With rev-vdW-DF2, we obtain for the band of the O-H stretch of OH bonded to two Hf (one mode per cell) at the reacting site after the step Hf-O-H* + Hf(NMe2)4 → Hf-O-Hf(NMe2)3* + HNMe2 (earlier: HfCl4 binds at O-H and loses Cl as HCl, then H2O replaces the grafted group's Cl with OH, releasing HCl (three times)) on α-cristobalite SiO2(101) with 4.9 single silanols per nm² (1.6 nm² cell) (remark: the product may have lower forms) an average length of the stretching bonds of 0.970 Å.